DFT results

[DFT (r2SCAN)] bixbyite In2O3 (space group Ia-3), interstitial Li, charge +1: interatomic distance r between Li and its 5th–6th closest O atoms = 2.66 Å, k_stretch(Li–O) for the 5th–6th nearest O = -0.8 eV/Å², lithium–indium separation for the 2nd through 5th closest neighboring indium atoms = 2.67 Å, Li–In stretching force constant for the 2nd to 5th nearest In atoms = 2.6 eV/Å²
[DFT (PBEsol)] bromellite (beryllium monoxide), Li interstitial defect (Li_i), charge state +1: separation between the lithium atom and each of its 3 nearest oxygen atoms = 1.78 Å, radial force constant kr between Li and each of its 3 nearest O neighbours = 5.0 eV/Å², separation between the lithium atom and each of its 3 nearest beryllium atoms = 1.91 Å, radial force constant kr between Li and each of its 3 nearest Be neighbours = 6.4 eV/Å², interatomic distance r between Li and its 4th–6th closest O atoms = 2.02 Å, k_stretch(Li–O) for the 4th–6th nearest O = -0.1 eV/Å²
[hybrid DFT (HSE06)] β-gallium sesquioxide, Li dopant on a Ga site (Li_Ga), tetrahedrally coordinated Ga site, charge state -2: separation between the lithium atom and each of its 2 nearest oxygen atoms = 1.88 Å, radial force constant kr between Li and each of its 2 nearest O neighbours = 2.9 eV/Å², separation between lithium and its 3rd closest neighbouring oxygen atom = 1.91 Å, Li–O stretching force constant for the 3rd nearest O atom = 2.4 eV/Å², separation between lithium and its 4th closest neighboring oxygen atom = 1.97 Å, Li–O stretching force constant for the 4th nearest O atom = 1.3 eV/Å²